Compound; System; Functional; W-Cl distance [Å]; Shortest bond length from W to oxo [Å]; Longest bond length from W to oxo [Å]; Shortest W–O(hydroxide) distance [Å]; Longest W–OH bond [Å]
WO₂Cl(OH)₃²⁻ ion in water solution; S = 0 state in a distorted octahedral environment; B3LYP-D4/C-PCM with no outer waters; 2.899; 1.744; 1.767; 1.982; 2.044